{"compound": "FrLuTe2", "space_group": "P63/mmc", "method": "r²SCAN+SOC", "hole mass (harmonic mean over directions) [m_e]": 0.361}
{"compound": "Cl6Cu2GePb", "space_group": "R-3", "method": "DFT (r2SCAN)", "hole mass (harmonic mean over directions) [m_e]": 2.166}
{"compound": "ordered Ga0.5Al0.5Sb", "space_group": "Pmn21", "method": "PBEsol+D3(BJ)", "hole mass (harmonic mean over directions) [m_e]": 0.145}
{"compound": "CdInLiSe3", "space_group": "Cm", "method": "DFT (PBEsol)", "hole mass (harmonic mean over directions) [m_e]": 0.364, "shear modulus (Hill average) [GPa]": 13.54, "Young's modulus (Hill average) [GPa]": 36.22, "Poisson's ratio (Hill average)": 0.337, "longitudinal speed of sound in a polycrystal [km/s]": 3.348}
{"compound": "Ca3STe2", "space_group": "I4/mmm", "method": "DFT-LDA", "hole mass (harmonic mean over directions) [m_e]": 0.295}
{"compound": "GeNb2O8Sr", "space_group": "C2/m", "method": "PBEsol+U", "hole mass (harmonic mean over directions) [m_e]": 1.566}
{"compound": "S4Sc2Sn", "space_group": "C2/m", "method": "DFT (r2SCAN)", "hole mass (harmonic mean over directions) [m_e]": 0.547, "highest zone-centre vibration of the computed cell [cm⁻¹]": 322.6}
{"compound": "AlO6Sc2Y", "space_group": "R-3", "method": "mTASK", "hole mass (harmonic mean over directions) [m_e]": 1.570}
{"compound": "ordered Cs0.5Na0.5S", "space_group": "Imm2", "method": "DFT-LDA", "hole mass (harmonic mean over directions) [m_e]": 1.774}
{"compound": "ordered CdS0.6Te0.4", "space_group": "I-4m2", "method": "rev-vdW-DF2", "hole mass (harmonic mean over directions) [m_e]": 0.134, "shear modulus (Hill average) [GPa]": 13.37, "Young's modulus (Hill average) [GPa]": 36.59, "elastic constant C11 [GPa]": 71.40, "elastic constant C12 [GPa]": 29.46}
{"compound": "ordered Zn0.5Hg0.5S0.25Se0.75", "space_group": "P3m1", "method": "r²SCAN+D3(BJ)", "hole mass (harmonic mean over directions) [m_e]": 0.157}
{"compound": "Sr5Mg3Ge4", "space_group": "P-43m", "method": "DFT (PBEsol)", "remark": "doubtful", "hole mass (harmonic mean over directions) [m_e]": 1.377}
{"compound": "LuNbO4", "space_group": "P21/c", "method": "DFT (PBEsol)", "remark": "doubtful", "hole mass (harmonic mean over directions) [m_e]": 0.888}
{"compound": "H6IrLiPb", "space_group": "F-43m", "method": "TASK", "hole mass (harmonic mean over directions) [m_e]": 1.868}
{"compound": "Cl4CuGa", "space_group": "I-4", "method": "DFT-LDA", "remark": "doubtful: it relaxed to a cell whose proportions differ from the given one's by over 8%", "hole mass (harmonic mean over directions) [m_e]": 3.092}
{"compound": "Cl6Cs2HgSr", "space_group": "Fm-3m", "method": "DFT (r2SCAN)", "remark": "doubtful: two programs disagree under PBEsol", "hole mass (harmonic mean over directions) [m_e]": 0.941}
{"compound": "I4Rb2Se", "space_group": "I4/mmm", "method": "optB88-vdW", "hole mass (harmonic mean over directions) [m_e]": 3.642, "shear modulus (Hill average) [GPa]": 6.17, "Young's modulus (Hill average) [GPa]": 15.57, "elastic constant C11 [GPa]": 24.32, "elastic constant C12 [GPa]": 6.24}
{"compound": "BSi2As", "space_group": "I-42d", "method": "DFT (r2SCAN)", "remark": "doubtful: the gap is so narrow that the bands may be inverted", "hole mass (harmonic mean over directions) [m_e]": 0.254}
{"compound": "ZrHf2S2Se4", "space_group": "P3m1", "method": "rVV10", "hole mass (harmonic mean over directions) [m_e]": 0.271, "shear modulus (Hill average) [GPa]": 23.48, "Young's modulus (Hill average) [GPa]": 58.12, "elastic constant C11 [GPa]": 118.3, "elastic constant C12 [GPa]": 25.23}
{"compound": "CsRbLi2S2", "space_group": "P4mm", "method": "OFR2", "hole mass (harmonic mean over directions) [m_e]": 1.157}
{"compound": "ordered PbMgSe0.5S0.5Te", "space_group": "Pm", "method": "DFT (r2SCAN)", "hole mass (harmonic mean over directions) [m_e]": 0.342}
{"compound": "Zn4Se2STe", "space_group": "I-42m", "method": "vdW-DF3-opt1", "hole mass (harmonic mean over directions) [m_e]": 0.245, "energy of mixing from Zn4Se3Te and Zn4S3Te in the I-42m structure [meV/atom]": -2.606}
{"compound": "BiRuTa", "space_group": "F-43m", "method": "DFT (PBEsol)", "hole mass (harmonic mean over directions) [m_e]": 0.651, "shear modulus (Hill average) [GPa]": 57.73, "Young's modulus (Hill average) [GPa]": 155.9, "elastic constant C11 [GPa]": 262.7, "elastic constant C12 [GPa]": 129.1}
{"compound": "ordered Cs0.5Rb2.5CO3F", "space_group": "Pm", "method": "HISS+SOC", "remark": "doubtful", "hole mass (harmonic mean over directions) [m_e]": 5.486}
{"compound": "BeCdPbS4Zn", "space_group": "I-4", "method": "WC", "hole mass (harmonic mean over directions) [m_e]": 0.513}
{"compound": "ordered Cs1.5Rb0.5AuP", "space_group": "Pm", "method": "DFT (r2SCAN)", "hole mass (harmonic mean over directions) [m_e]": 1.015}
{"compound": "AlCaGeH", "space_group": "P3m1", "method": "DFT (PBEsol)", "remark": "doubtful: the gap is so narrow that the bands may be inverted", "hole mass (harmonic mean over directions) [m_e]": 0.239}
{"compound": "Ag2InGaO4", "space_group": "R-3m", "system": "1 + 1 superlattice", "method": "DFT (PBEsol)", "remark": "doubtful", "hole mass (harmonic mean over directions) [m_e]": 0.695}
{"compound": "BiGeSe3", "space_group": "P-31m", "method": "HSE06+D3(BJ)", "hole mass (harmonic mean over directions) [m_e]": 0.262, "shear modulus (Hill average) [GPa]": 17.68, "Young's modulus (Hill average) [GPa]": 44.97, "elastic constant C11 [GPa]": 81.86, "elastic constant C12 [GPa]": 29.20, "elastic constant C13 [GPa]": 15.36}
{"compound": "cubic perovskite barium metasilicate", "space_group": "Pm-3m", "method": "mBJ", "remark": "doubtful", "hole mass (harmonic mean over directions) [m_e]": 0.745}
{"compound": "ordered Cd0.75Mg0.25Se0.25Te0.75", "space_group": "R3m", "method": "DFT-LDA", "hole mass (harmonic mean over directions) [m_e]": 0.151}
{"compound": "AsCa3F3", "space_group": "P21/m", "method": "hybrid DFT (HSE06)", "remark": "doubtful", "hole mass (harmonic mean over directions) [m_e]": 0.790}